Relaxed structures from a DFT study of C on Si's site at the Si core of the Frank partial of vacancy type in SiC (P63mc)

They can include metastable forms and reference structures, such as a clean host or a free molecule. Learned potentials proposed many of the starting structures, and made any amorphous part.

The defect in the perfect supercell (C385Si383), relaxed in r2SCAN:
768
Lattice="15.992 -20.1532 0 15.992 20.1532 0 0 0 12.3107" pbc="T T T"
C 16.001 -18.303 0.014
Si 17.767 -17.651 0.003
C 17.768 -15.752 0.001
Si 15.993 -15.125 0.002
C 10.661 -13.228 0
C 15.992 -13.234 0.001
C 21.322 -13.232 0.001
Si 14.216 -12.601 0
Si 19.545 -12.6 0.001
C 8.883 -10.701 0
C 14.215 -10.705 0
C 19.546 -10.705 0
Si 10.661 -10.079 0
Si 15.992 -10.081 0
Si 21.323 -10.079 0
C 10.659 -8.189 0
C 15.992 -8.191 0
C 21.324 -8.19 0
Si 7.102 -7.554 0.001
Si 12.436 -7.559 0
Si 17.769 -7.56 0
Si 23.101 -7.558 0
C 7.096 -5.659 0.002
C 12.435 -5.664 0
C 17.769 -5.664 0
C 23.102 -5.663 0
Si 5.316 -5.033 0.003
Si 10.657 -5.039 0.001
Si 15.991 -5.041 0
Si 21.325 -5.04 0
Si 26.657 -5.038 0.001
C 10.655 -3.15 0.001
C 15.991 -3.151 0
C 21.325 -3.151 0
C 26.66 -3.15 0.001
C 5.29 -3.147 0.015
Si 3.497 -2.511 0.012
Si 8.876 -2.519 0.002
Si 14.213 -2.52 0
Si 19.547 -2.52 0
Si 24.882 -2.52 0
C 8.881 -0.625 0.001
C 14.214 -0.625 0
C 19.547 -0.625 0
C 24.879 -0.625 0
C 30.206 -0.626 0.004
Si 5.325 -0.004 0
Si 10.659 -0.001 0
Si 15.992 -0.001 0
Si 21.324 -0.001 0
Si 26.656 -0.001 0
C 5.327 1.883 0
C 10.66 1.887 0
C 15.992 1.888 0
C 21.323 1.888 0
C 26.654 1.887 0
Si 7.104 2.517 0.001
Si 12.437 2.519 0
Si 17.769 2.519 0
Si 23.101 2.519 0
Si 28.431 2.516 0
C 7.106 4.412 0
C 12.438 4.414 0
C 17.769 4.414 0
C 23.1 4.414 0
C 28.43 4.41 0
Si 5.328 5.031 0.001
Si 10.661 5.038 0
Si 15.992 5.038 0
Si 21.323 5.038 0
Si 26.654 5.036 0
C 10.662 6.927 0
C 15.992 6.928 0
C 21.322 6.927 0
Si 8.885 7.557 0
Si 14.215 7.559 0
Si 19.546 7.559 0
Si 24.877 7.557 0
C 8.886 9.452 0
C 14.216 9.454 0
C 19.545 9.454 0
Si 10.663 10.077 0
Si 15.992 10.078 0
Si 21.32 10.08 0.002
C 10.664 11.966 0
C 15.994 11.967 0.002
C 21.317 11.972 0.004
Si 12.441 12.599 0.001
Si 17.768 12.598 0.001
C 12.442 14.493 0.001
C 17.769 14.49 0
Si 16.014 15.149 0.035
Si 14.255 17.642 0.04
Si 16.002 20.096 0.015
C 16.091 17.07 0.168
Si 15.108 -17.652 1.539
C 15.105 -15.753 1.539
Si 13.329 -15.122 1.539
Si 18.655 -15.124 1.539
C 13.328 -13.232 1.539
C 18.657 -13.234 1.539
Si 11.551 -12.599 1.539
Si 16.88 -12.601 1.539
C 11.55 -10.703 1.539
C 16.881 -10.705 1.539
C 22.212 -10.703 1.539
Si 7.995 -10.076 1.539
Si 13.327 -10.08 1.539
Si 18.657 -10.08 1.539
C 7.992 -8.186 1.539
C 13.326 -8.191 1.539
C 18.658 -8.191 1.539
C 23.99 -8.189 1.539
Si 9.77 -7.557 1.539
Si 15.103 -7.56 1.539
Si 20.435 -7.559 1.539
Si 25.767 -7.557 1.539
C 9.766 -5.662 1.539
C 15.102 -5.664 1.539
C 20.435 -5.664 1.539
C 25.768 -5.662 1.539
Si 7.988 -5.037 1.539
Si 13.324 -5.04 1.539
Si 18.658 -5.04 1.539
Si 23.991 -5.039 1.539
C 13.323 -3.151 1.539
C 18.658 -3.151 1.539
C 23.992 -3.151 1.539
C 29.319 -3.152 1.539
C 2.467 -3.084 1.539
C 7.982 -3.149 1.539
Si 6.201 -2.518 1.539
Si 11.545 -2.52 1.539
Si 16.88 -2.52 1.539
Si 22.214 -2.52 1.539
Si 27.547 -2.519 1.539
C 0.889 -0.828 1.538
C 6.213 -0.625 1.539
C 11.548 -0.625 1.539
C 16.881 -0.625 1.539
C 22.213 -0.625 1.539
C 27.544 -0.625 1.539
Si 2.647 -0.056 1.539
Si 7.991 -0.002 1.539
Si 13.325 -0.001 1.539
Si 18.658 -0.001 1.539
Si 23.99 -0.001 1.539
Si 29.319 0.001 1.539
C 2.648 1.85 1.539
C 7.993 1.886 1.539
C 13.326 1.888 1.539
C 18.658 1.888 1.539
C 23.989 1.887 1.539
C 29.319 1.886 1.539
Si 4.432 2.5 1.539
Si 9.771 2.519 1.539
Si 15.103 2.519 1.539
Si 20.435 2.519 1.539
Si 25.766 2.518 1.539
C 4.436 4.4 1.539
C 9.772 4.413 1.539
C 15.103 4.414 1.539
C 20.434 4.414 1.539
C 25.765 4.413 1.539
Si 7.995 5.036 1.539
Si 13.326 5.038 1.539
Si 18.657 5.038 1.539
Si 23.988 5.037 1.539
C 7.996 6.925 1.539
C 13.327 6.928 1.539
C 18.657 6.927 1.539
C 23.988 6.926 1.539
Si 6.219 7.555 1.539
Si 11.55 7.558 1.539
Si 16.88 7.559 1.539
Si 22.211 7.559 1.539
C 11.551 9.453 1.539
C 16.88 9.454 1.539
C 22.21 9.454 1.539
Si 7.997 10.075 1.539
Si 13.328 10.078 1.539
Si 18.656 10.078 1.539
C 13.329 11.967 1.539
C 18.654 11.966 1.539
Si 15.106 12.598 1.539
Si 20.421 12.61 1.539
C 15.105 14.49 1.539
C 20.406 14.518 1.539
Si 13.33 15.115 1.539
Si 18.615 15.149 1.539
C 16.882 17.625 1.539
C 16.09 17.069 2.91
Si 16.014 15.149 3.043
Si 14.255 17.642 3.038
C 16.001 -18.304 3.063
Si 17.767 -17.651 3.075
C 17.768 -15.753 3.076
Si 15.993 -15.125 3.076
C 10.662 -13.228 3.078
C 15.992 -13.234 3.077
C 21.322 -13.232 3.077
Si 14.216 -12.601 3.078
Si 19.545 -12.6 3.077
C 8.883 -10.701 3.077
C 14.215 -10.705 3.078
C 19.546 -10.705 3.078
Si 10.661 -10.079 3.078
Si 15.992 -10.081 3.078
Si 21.323 -10.079 3.078
C 10.659 -8.189 3.077
C 15.992 -8.191 3.078
C 21.324 -8.19 3.078
Si 7.102 -7.554 3.077
Si 12.436 -7.559 3.078
Si 17.769 -7.56 3.078
Si 23.101 -7.558 3.078
C 7.096 -5.659 3.076
C 12.435 -5.664 3.077
C 17.769 -5.664 3.078
C 23.102 -5.663 3.078
Si 5.316 -5.033 3.075
Si 10.657 -5.039 3.077
Si 15.991 -5.041 3.078
Si 21.325 -5.04 3.078
Si 26.657 -5.038 3.077
C 10.655 -3.151 3.077
C 15.991 -3.151 3.078
C 21.325 -3.151 3.078
C 26.66 -3.15 3.077
C 5.29 -3.147 3.063
Si 3.497 -2.512 3.066
Si 8.876 -2.519 3.076
Si 14.213 -2.52 3.078
Si 19.547 -2.52 3.078
Si 24.882 -2.52 3.078
C 3.55 -0.626 3.082
C 8.881 -0.625 3.077
C 14.214 -0.625 3.078
C 19.547 -0.625 3.078
C 24.879 -0.625 3.078
C 30.206 -0.626 3.074
Si 5.325 -0.004 3.078
Si 10.659 -0.001 3.078
Si 15.992 -0.001 3.078
Si 21.324 -0.001 3.078
Si 26.656 -0.001 3.078
C 5.327 1.883 3.078
C 10.66 1.887 3.078
C 15.992 1.888 3.078
C 21.323 1.888 3.078
C 26.654 1.887 3.078
Si 7.104 2.517 3.077
Si 12.437 2.519 3.078
Si 17.769 2.519 3.078
Si 23.101 2.519 3.078
Si 28.432 2.516 3.077
C 7.106 4.412 3.077
C 12.438 4.414 3.078
C 17.769 4.414 3.078
C 23.1 4.414 3.078
C 28.43 4.41 3.078
Si 5.328 5.031 3.076
Si 10.661 5.038 3.078
Si 15.992 5.038 3.078
Si 21.323 5.038 3.078
Si 26.654 5.036 3.078
C 10.662 6.927 3.078
C 15.992 6.928 3.078
C 21.322 6.927 3.078
Si 8.885 7.557 3.078
Si 14.215 7.559 3.078
Si 19.546 7.559 3.078
Si 24.877 7.557 3.078
C 8.886 9.452 3.078
C 14.216 9.454 3.078
C 19.545 9.454 3.078
Si 10.663 10.077 3.078
Si 15.992 10.078 3.078
Si 21.32 10.08 3.076
C 10.664 11.966 3.078
C 15.994 11.967 3.076
C 21.317 11.972 3.074
Si 12.441 12.599 3.077
Si 17.768 12.598 3.076
C 12.442 14.492 3.077
C 17.769 14.49 3.078
Si 16.002 20.096 3.062
Si 15.11 -17.654 4.609
C 15.107 -15.754 4.612
Si 13.33 -15.123 4.615
Si 18.656 -15.122 4.615
C 13.328 -13.232 4.616
C 18.657 -13.232 4.616
Si 11.551 -12.599 4.616
Si 16.88 -12.601 4.616
C 11.55 -10.703 4.616
C 16.88 -10.705 4.616
C 22.212 -10.703 4.616
Si 7.995 -10.076 4.616
Si 13.326 -10.08 4.616
Si 18.657 -10.08 4.616
C 7.992 -8.187 4.615
C 13.326 -8.19 4.616
C 18.658 -8.191 4.617
C 23.99 -8.189 4.617
Si 9.77 -7.558 4.616
Si 15.103 -7.56 4.617
Si 20.435 -7.559 4.617
Si 25.768 -7.557 4.617
C 9.767 -5.662 4.615
C 15.102 -5.664 4.616
C 20.436 -5.664 4.617
C 25.769 -5.662 4.617
Si 7.988 -5.038 4.614
Si 13.324 -5.04 4.616
Si 18.658 -5.041 4.617
Si 23.992 -5.039 4.617
C 2.665 -3.153 4.62
C 13.323 -3.151 4.616
C 18.658 -3.151 4.617
C 23.993 -3.151 4.617
C 7.98 -3.15 4.611
C 29.355 -3.146 4.595
Si 6.198 -2.519 4.609
Si 11.545 -2.52 4.616
Si 16.88 -2.52 4.617
Si 22.215 -2.52 4.617
Si 27.562 -2.518 4.606
C 0.894 -0.626 4.618
C 6.214 -0.626 4.615
C 11.547 -0.625 4.616
C 16.881 -0.625 4.617
C 22.214 -0.625 4.617
C 27.547 -0.625 4.615
Si 2.665 0.001 4.618
Si 7.992 -0.002 4.616
Si 13.325 -0.001 4.617
Si 18.658 -0.001 4.617
Si 23.991 -0.002 4.617
Si 29.323 -0.004 4.614
C 2.666 1.886 4.617
C 7.993 1.887 4.616
C 13.326 1.888 4.617
C 18.657 1.888 4.617
C 23.989 1.887 4.617
C 29.321 1.883 4.614
Si 4.441 2.517 4.617
Si 9.771 2.518 4.616
Si 15.103 2.519 4.617
Si 20.435 2.519 4.617
Si 25.766 2.518 4.617
C 4.442 4.41 4.617
C 9.772 4.413 4.616
C 15.103 4.414 4.617
C 20.434 4.414 4.617
C 25.765 4.413 4.617
Si 7.995 5.037 4.616
Si 13.326 5.039 4.617
Si 18.657 5.038 4.617
Si 23.988 5.037 4.617
C 7.996 6.926 4.616
C 13.327 6.928 4.617
C 18.657 6.928 4.617
C 23.988 6.926 4.616
Si 6.219 7.555 4.616
Si 11.551 7.559 4.617
Si 16.88 7.559 4.617
Si 22.211 7.559 4.616
C 11.553 9.456 4.616
C 16.88 9.455 4.617
C 22.209 9.455 4.615
Si 7.997 10.075 4.616
Si 13.33 10.082 4.616
Si 18.657 10.078 4.617
C 13.333 11.974 4.615
C 18.656 11.967 4.616
Si 15.111 12.612 4.607
Si 20.432 12.598 4.617
C 15.12 14.52 4.597
C 20.431 14.492 4.617
Si 13.338 15.122 4.609
Si 18.656 15.114 4.616
Si 16.897 17.642 4.569
Si 15.998 15.122 6.149
C 16 17.008 6.129
Si 14.226 17.636 6.148
C 15.995 -18.271 6.154
Si 17.77 -17.637 6.155
C 17.77 -15.743 6.155
Si 15.993 -15.123 6.153
C 10.662 -13.229 6.155
C 15.991 -13.233 6.154
C 21.323 -13.229 6.155
Si 14.215 -12.6 6.155
Si 19.545 -12.599 6.155
C 8.883 -10.701 6.155
C 14.215 -10.704 6.155
C 19.546 -10.704 6.155
Si 10.661 -10.079 6.155
Si 15.992 -10.081 6.155
Si 21.323 -10.079 6.155
C 10.659 -8.189 6.155
C 15.992 -8.191 6.155
C 21.324 -8.19 6.155
Si 7.105 -7.557 6.155
Si 12.436 -7.559 6.155
Si 17.769 -7.56 6.155
Si 23.102 -7.558 6.156
C 7.104 -5.663 6.155
C 12.435 -5.664 6.155
C 17.768 -5.665 6.155
C 23.103 -5.663 6.156
Si 5.328 -5.039 6.155
Si 10.657 -5.04 6.154
Si 15.991 -5.04 6.155
Si 21.325 -5.04 6.156
Si 26.663 -5.037 6.153
C 5.325 -3.151 6.155
C 10.654 -3.151 6.154
C 15.991 -3.151 6.155
C 21.327 -3.151 6.156
C 26.671 -3.149 6.15
Si 3.551 -2.519 6.155
Si 8.875 -2.52 6.153
Si 14.212 -2.52 6.155
Si 19.548 -2.52 6.156
Si 24.888 -2.52 6.153
C 3.552 -0.625 6.155
C 8.881 -0.625 6.155
C 14.214 -0.625 6.155
C 19.547 -0.625 6.156
C 24.881 -0.625 6.155
C 30.211 -0.625 6.154
Si 0.003 -0.005 6.154
Si 5.329 -0.002 6.155
Si 10.659 -0.002 6.155
Si 15.991 -0.001 6.155
Si 21.325 -0.001 6.156
Si 26.658 -0.002 6.155
C 5.33 1.887 6.155
C 10.66 1.887 6.155
C 15.992 1.888 6.155
C 21.324 1.888 6.156
C 26.657 1.886 6.155
Si 7.107 2.518 6.155
Si 12.437 2.519 6.155
Si 17.769 2.519 6.155
Si 23.101 2.518 6.156
Si 28.434 2.516 6.154
C 7.107 4.413 6.155
C 12.438 4.414 6.155
C 17.769 4.414 6.155
C 23.1 4.413 6.155
C 28.432 4.41 6.155
Si 5.33 5.036 6.155
Si 10.661 5.038 6.155
Si 15.992 5.039 6.155
Si 21.323 5.038 6.155
Si 26.655 5.036 6.155
C 10.662 6.928 6.155
C 15.992 6.928 6.156
C 21.323 6.927 6.155
Si 8.885 7.558 6.155
Si 14.215 7.56 6.155
Si 19.546 7.559 6.155
Si 24.877 7.557 6.155
C 8.886 9.453 6.155
C 14.216 9.456 6.155
C 19.545 9.454 6.155
Si 10.664 10.078 6.155
Si 15.991 10.083 6.154
Si 21.322 10.077 6.155
C 10.666 11.968 6.155
C 15.992 11.975 6.152
C 21.321 11.966 6.155
Si 12.444 12.601 6.154
Si 17.77 12.599 6.155
C 12.45 14.497 6.152
C 17.771 14.492 6.155
Si 15.105 -17.639 7.694
C 15.105 -15.744 7.694
Si 13.328 -15.119 7.694
Si 18.657 -15.118 7.694
C 13.327 -13.23 7.694
C 18.657 -13.23 7.694
Si 11.55 -12.598 7.694
Si 16.88 -12.601 7.694
C 11.549 -10.702 7.694
C 16.88 -10.705 7.694
C 22.212 -10.702 7.694
Si 7.995 -10.077 7.694
Si 13.326 -10.08 7.694
Si 18.657 -10.081 7.694
C 7.994 -8.188 7.694
C 13.325 -8.19 7.694
C 18.658 -8.191 7.694
C 23.992 -8.188 7.694
Si 9.771 -7.558 7.694
Si 15.102 -7.56 7.694
Si 20.435 -7.559 7.694
Si 25.77 -7.555 7.694
C 9.769 -5.663 7.694
C 15.101 -5.664 7.694
C 20.435 -5.664 7.694
C 25.774 -5.66 7.694
Si 7.992 -5.04 7.694
Si 13.323 -5.04 7.694
Si 18.658 -5.041 7.694
Si 23.995 -5.039 7.694
C 2.665 -3.151 7.694
C 7.991 -3.151 7.694
C 13.322 -3.151 7.694
C 18.658 -3.152 7.694
C 23.999 -3.15 7.694
C 29.332 -3.146 7.694
Si 6.215 -2.52 7.694
Si 11.543 -2.52 7.694
Si 16.88 -2.52 7.694
Si 22.218 -2.52 7.694
Si 27.554 -2.518 7.694
C 0.89 -0.626 7.694
C 6.217 -0.625 7.694
C 11.547 -0.625 7.694
C 16.881 -0.625 7.694
C 22.215 -0.625 7.694
C 27.547 -0.625 7.694
Si 2.665 -0.002 7.694
Si 7.994 -0.001 7.694
Si 13.325 -0.001 7.694
Si 18.658 -0.001 7.694
Si 23.992 -0.002 7.694
Si 29.323 -0.003 7.694
C 2.666 1.886 7.694
C 7.995 1.887 7.694
C 13.325 1.888 7.694
C 18.657 1.888 7.694
C 23.99 1.887 7.694
C 29.321 1.885 7.694
Si 4.442 2.518 7.694
Si 9.772 2.519 7.694
Si 15.103 2.519 7.694
Si 20.435 2.519 7.694
Si 25.768 2.517 7.694
C 4.442 4.412 7.694
C 9.773 4.414 7.694
C 15.103 4.414 7.694
C 20.434 4.414 7.694
C 25.767 4.412 7.694
Si 7.996 5.037 7.694
Si 13.326 5.039 7.694
Si 18.657 5.039 7.694
Si 23.989 5.037 7.694
C 7.996 6.926 7.694
C 13.327 6.928 7.694
C 18.657 6.928 7.694
C 23.988 6.926 7.694
Si 6.219 7.556 7.694
Si 11.55 7.559 7.694
Si 16.88 7.561 7.694
Si 22.211 7.558 7.694
C 11.552 9.455 7.694
C 16.879 9.458 7.694
C 22.21 9.453 7.694
Si 7.998 10.076 7.694
Si 13.328 10.081 7.694
Si 18.657 10.078 7.694
C 13.33 11.971 7.694
C 18.657 11.966 7.694
Si 15.107 12.604 7.694
Si 20.433 12.596 7.694
C 15.111 14.5 7.694
C 20.433 14.491 7.694
Si 13.335 15.12 7.694
Si 18.658 15.115 7.694
Si 16.885 17.636 7.694
C 15.995 -18.271 9.234
Si 17.77 -17.637 9.233
C 17.77 -15.743 9.233
Si 15.993 -15.123 9.235
C 10.662 -13.229 9.233
C 15.991 -13.233 9.234
C 21.323 -13.229 9.233
Si 14.215 -12.6 9.233
Si 19.545 -12.599 9.233
C 8.883 -10.701 9.234
C 14.215 -10.704 9.233
C 19.546 -10.704 9.233
Si 10.661 -10.079 9.233
Si 15.992 -10.081 9.233
Si 21.323 -10.079 9.233
C 10.659 -8.189 9.234
C 15.992 -8.191 9.233
C 21.324 -8.19 9.233
Si 7.105 -7.557 9.233
Si 12.436 -7.559 9.233
Si 17.769 -7.56 9.233
Si 23.102 -7.558 9.233
C 7.104 -5.663 9.233
C 12.435 -5.664 9.233
C 17.768 -5.665 9.233
C 23.103 -5.663 9.232
Si 5.328 -5.039 9.233
Si 10.657 -5.04 9.234
Si 15.991 -5.04 9.233
Si 21.325 -5.04 9.233
Si 26.663 -5.037 9.235
C 5.325 -3.151 9.233
C 10.654 -3.151 9.235
C 15.99 -3.151 9.233
C 21.327 -3.151 9.232
C 26.671 -3.149 9.238
Si 3.55 -2.519 9.233
Si 8.875 -2.52 9.236
Si 14.212 -2.52 9.233
Si 19.548 -2.52 9.233
Si 24.888 -2.52 9.235
C 3.552 -0.625 9.233
C 8.881 -0.625 9.234
C 14.214 -0.625 9.233
C 19.547 -0.625 9.233
C 24.881 -0.625 9.234
C 30.211 -0.625 9.235
Si 0.003 -0.005 9.234
Si 5.329 -0.001 9.233
Si 10.659 -0.002 9.233
Si 15.991 -0.001 9.233
Si 21.325 -0.001 9.233
Si 26.658 -0.002 9.234
C 5.33 1.887 9.233
C 10.66 1.887 9.233
C 15.992 1.888 9.233
C 21.324 1.888 9.233
C 26.657 1.886 9.234
Si 7.107 2.518 9.233
Si 12.437 2.519 9.233
Si 17.769 2.519 9.233
Si 23.101 2.518 9.233
Si 28.434 2.516 9.234
C 7.107 4.413 9.233
C 12.438 4.414 9.233
C 17.769 4.414 9.233
C 23.1 4.414 9.233
C 28.432 4.41 9.234
Si 5.33 5.036 9.233
Si 10.661 5.038 9.233
Si 15.992 5.039 9.233
Si 21.323 5.038 9.233
Si 26.655 5.036 9.233
C 10.662 6.928 9.233
C 15.992 6.929 9.233
C 21.323 6.927 9.233
Si 8.885 7.558 9.233
Si 14.215 7.56 9.233
Si 19.546 7.559 9.233
Si 24.877 7.557 9.233
C 8.886 9.453 9.233
C 14.216 9.456 9.233
C 19.545 9.454 9.233
Si 10.664 10.078 9.233
Si 15.991 10.083 9.235
Si 21.322 10.077 9.233
C 10.666 11.968 9.234
C 15.992 11.975 9.236
C 21.321 11.966 9.233
Si 12.444 12.601 9.235
Si 17.77 12.599 9.233
C 12.45 14.497 9.237
C 17.771 14.492 9.233
Si 15.998 15.122 9.24
Si 14.226 17.636 9.241
C 16 17.008 9.259
Si 15.11 -17.654 10.78
C 15.107 -15.754 10.776
Si 13.33 -15.123 10.773
Si 18.657 -15.122 10.773
C 13.328 -13.232 10.772
C 18.657 -13.232 10.773
Si 11.551 -12.599 10.772
Si 16.88 -12.601 10.772
C 11.55 -10.703 10.772
C 16.88 -10.705 10.772
C 22.212 -10.703 10.772
Si 7.995 -10.076 10.773
Si 13.326 -10.08 10.772
Si 18.657 -10.08 10.772
C 7.992 -8.187 10.773
C 13.326 -8.19 10.772
C 18.658 -8.191 10.772
C 23.99 -8.189 10.772
Si 9.77 -7.558 10.773
Si 15.103 -7.56 10.772
Si 20.435 -7.559 10.772
Si 25.768 -7.557 10.772
C 9.767 -5.662 10.773
C 15.102 -5.664 10.772
C 20.436 -5.664 10.772
C 25.77 -5.662 10.772
Si 7.988 -5.038 10.774
Si 13.324 -5.04 10.772
Si 18.658 -5.041 10.772
Si 23.992 -5.039 10.772
C 2.665 -3.153 10.769
C 13.323 -3.151 10.772
C 18.658 -3.151 10.771
C 23.993 -3.151 10.771
C 7.98 -3.15 10.777
C 29.355 -3.146 10.793
Si 6.198 -2.518 10.78
Si 11.545 -2.52 10.773
Si 16.88 -2.52 10.772
Si 22.215 -2.52 10.771
Si 27.562 -2.518 10.782
C 0.894 -0.626 10.77
C 6.214 -0.626 10.773
C 11.547 -0.625 10.772
C 16.881 -0.625 10.772
C 22.214 -0.625 10.772
C 27.547 -0.625 10.774
Si 2.665 0.001 10.771
Si 7.992 -0.002 10.773
Si 13.325 -0.001 10.772
Si 18.658 -0.001 10.772
Si 23.991 -0.001 10.772
Si 29.323 -0.004 10.774
C 2.666 1.886 10.771
C 7.993 1.887 10.772
C 13.326 1.888 10.772
C 18.657 1.888 10.772
C 23.989 1.887 10.772
C 29.321 1.883 10.774
Si 4.441 2.517 10.772
Si 9.771 2.518 10.772
Si 15.103 2.519 10.772
Si 20.435 2.519 10.772
Si 25.766 2.518 10.772
C 4.442 4.411 10.771
C 9.772 4.413 10.772
C 15.103 4.414 10.772
C 20.434 4.414 10.772
C 25.765 4.413 10.772
Si 7.995 5.037 10.772
Si 13.326 5.039 10.772
Si 18.657 5.038 10.772
Si 23.988 5.037 10.772
C 7.996 6.926 10.772
C 13.327 6.928 10.772
C 18.657 6.928 10.772
C 23.988 6.926 10.772
Si 6.219 7.555 10.773
Si 11.551 7.559 10.772
Si 16.88 7.559 10.772
Si 22.211 7.559 10.773
C 11.553 9.456 10.772
C 16.88 9.455 10.772
C 22.209 9.455 10.773
Si 7.997 10.075 10.772
Si 13.33 10.082 10.772
Si 18.657 10.078 10.772
C 13.333 11.974 10.773
C 18.656 11.967 10.772
Si 15.111 12.612 10.781
Si 20.432 12.598 10.772
C 15.12 14.52 10.792
C 20.431 14.492 10.771
Si 13.338 15.122 10.78
Si 18.656 15.114 10.772
Si 16.897 17.642 10.819
C 3.55 -0.626 12.306
